Simulation summary

AgPd2Hf in I4/mmm, No. 139, keeping the HfPd2Cu lattice by DFT-r2SCAN -> DOS within ~0.2 eV of E_F 0.321 states/eV per atom, average band velocity magnitude at E_F 6.155 10⁵ m/s
A15 GaV3 by HISS -> DOS within ~0.2 eV of E_F 1.033 states/eV per atom